Simulation summary

## transition state for diffusion of F into the Si/Ti-terminated C54-TiSi2(131) surface, axes a < b < c, the most weakly bound atom of an adsorbed layer of 9.5 F atoms/nm² (7 per cell), with the others left on the surface, between its most stable site up to 2.15 Å deep and that 2.15 to 4.3 Å deep
rev-vdW-DF2 results
remark: rough, as the saddle is mainly a motion of other atoms; the saddle leads to a state with a displaced host atom
F local-mode frequency, lower of two normal to the migration path, host frozen: 276 1/cm
vibrational wavenumber of F in the frozen host (upper of two modes normal to the path): 284 1/cm

## Cd-doped AlP (F-43m, 7.6×10²⁰ cm⁻³, 3.12% of Al sites substituted), neutral dopants in a periodic supercell, undoped r2SCAN lattice parameters, without SOC
HSE06 on r2SCAN geometries results
remark: not checked against measurements
rigid-band Fermi energy measured downward from the valence band edge of the dopant-free host at matched hole density: 0.134 eV
g(E_F) of the undoped host in the rigid-band model at equal hole concentration: 8.2e+21 per eV per cm³

## In-Zn-O in the amorphous phase (In:Zn at. ratio 1:2), O atom (neighbours In at 2.06 Å (which has 3 O), In at 2.19 Å (6 O), In at 2.20 Å (6 O); 1.71 Å from the defect) at an O vacancy with two H 4.1 and 4.2 Å away (charge 0; as two H on metals; the missing O was bonded to 4 In; the metals nearest to the vacant site are In at 2.3 Å, In at 2.6 Å, In at 2.6 Å, In at 2.8 Å and Zn at 3.0 Å)
LAK on r2SCAN geometries results
remark: such values missed their lab check; a learned potential made the glass
electric quadrupole coupling constant C_Q of the O-17 nucleus: 4.14 MHz
quadrupolar asymmetry parameter η_Q: 0.67

## In-Zn-O in the amorphous phase (In:Zn at. ratio 1:5), Zn atom (bonded to 4 O; 2.62 Å from the defect) at interstitial H (charge +1; as a hydroxyl; nearest metals Zn at 2.4 Å, Zn at 2.4 Å, Zn at 2.6 Å, Zn at 2.6 Å and In at 2.7 Å)
r2SCAN meta-GGA results
remark: such values missed their lab check; a learned potential made the glass
⁶⁷Zn C_Q: 16.8 MHz
quadrupolar asymmetry parameter η_Q: 0.55

## Si-site Sn near the boundary between SiO2 and polar-face 4H-SiC, 1.2 Å into the amorphous SiO2 from interface 2, the C face, (000-1), of 4H-SiC against SiO2, at a site bonded to 1 C + 3 O
HSE06 hybrid DFT results
remark: one site in one model; includes a wider rearrangement of the stack; its depth differs with its charge; this method missed its lab check
U_eff = E(q+1) + E(q−1) − 2E(q) at q = -1: 0.33 eV

## β-Si3N4(0001) with 6.0 NH2 and 6.0 NH per nm², band of the scissor of NH2 bonded to Si (2 modes per cell) at the reacting site after the step N-H* + Mo(NtBu)2(NMe2)2 → N-Mo(NtBu)2(NMe2)* + HNMe2, 1.5 nm² cell
DFT (PBEsol) results
remark: such values missed their lab check in r2SCAN+rVV10; the product may have lower forms
intensity-weighted centroid of the harmonic frequencies: 1442 1/cm

## a free-standing (010) film of 6 cation layers cut from polar orthorhombic (Pca21) Hf0.5Zr0.5O2, polar axis c, Hf and Zr in alternate planes, 2×1 cell, bare, doped with 2 La for Hf and 1 O vacancy per 53 Å² cell, dopants in the middle layers
r2SCAN on r2SCAN+rVV10 geometries results
remark: not checked against measurements; the doped film is only metastable
reaction energy for La doping that consumes hexagonal La2O3 and yields monoclinic HfO2: 0.081 eV per La
absolute change on doping in the vacuum-level difference between the two faces: 0.67 eV

## polar orthorhombic (Pca21) ZrO2 with Ga on 6.25% of the cation sites and compensating vacancies on 1.56% of the O sites, clamped to the polar phase's (001) plane at +3% biaxial strain, in its own lowest orientation, one quasi-random Zr30Ga2O63 cell
DFT (PBEsol) results
remark: not checked against measurements
shortest lattice parameter of the pseudocubic cell: 4.949 angstrom
pseudocubic lattice parameter b_pc, with a_pc ≤ b_pc ≤ c_pc: 5.192 angstrom
longest edge of the pseudocubic cell: 5.405 angstrom

## CH3 on Si-terminated CoSi2(111) pre-covered with 3.4 EtCp nm⁻², periodic surface cell of 1.49 square nanometres
rev-vdW-DF2 results
remark: the layer has a lower arrangement that the search missed
Bader charge on the adsorbate (net): -0.63 e
adsorption-induced work function shift Δφ: 0.08 eV
highest harmonic vibrational frequency of the adsorbate: 3046 1/cm

## single nitrogen adatom supported on monolayer PtS2 in the 1T phase
r2SCAN+rVV10 results
remark: the adatom is metastable, as it's lower once it enters or rearranges the surface
nearest S neighbor distance at the minimum-energy binding site: 1.58 angstrom
h_ad at the global-minimum site (zero at the clean surface's outermost atom): 0.57 angstrom
Bader charge in the most favourable adsorption site: -1.03 e
abs(μ_spin) on the adatom (Hirshfeld, lowest site): 0.52 μ_B

## SiHCl3 adsorbed on Ru/Si-terminated CsCl-type RuSi(110) precovered with 16.5 Ru per nm², periodic surface cell of 0.97 square nanometres
r2SCAN+rVV10//rev-vdW-DF2 results
remark: the same calculation in rev-vdW-DF2 missed its lab check on clean surfaces; the program warned about an electronic state; an adsorbed state may be short-lived; it may split as it lands
adsorbate binding energy (negative = attractive): -1.12 eV

## Ga-Zn-O in the amorphous phase (Ga:Zn at. ratio 2:1), Ga atom (neighbours O at 1.82, 1.83, 1.84 and 2.05 Å; nearest metal Ga at 3.01 Å; 2.62 Å from the defect) at an O vacancy (charge +2; the missing O was bonded to 2 Ga and 1 Zn; nearest metals Zn at 1.8 Å, Ga at 2.1 Å, Ga at 2.6 Å, Zn at 3.0 Å and Ga at 3.3 Å)
LAK ΔSCF on r2SCAN geometries results
remark: not checked against measurements; a learned potential made the glass; without the cell's charged background, about 0.2 eV higher per unit of positive charge
XPS chemical shift ΔE_b of the Ga 2p level relative to its mean in the defect-free film: 0.40 eV